Computed values

| compound | symmetry | system | method | remark | A_iso(¹³C) [MHz] | anisotropic ¹³C HFC A_aniso (A∥ = A_iso + 2A_aniso) [MHz] |
|---|---|---|---|---|---|---|
| 4H-silicon carbide | P6₃mc | (Sc_Si + O_C) complex, 4H polytype, charge 0, spin 1/2, on the hexagonal site of C and the quasi-cubic site of Si, about C1 symmetry, nucleus: C with 4 Si at 1.86 to 1.89 Å, 1.86 Å from the atom with the most spin, the higher in isotropic coupling's size of 2 such | r2SCAN on HSE06 geometries | in a test radical the isotropic part was over 25% off the all-electron value | 28.4 | 5.43 |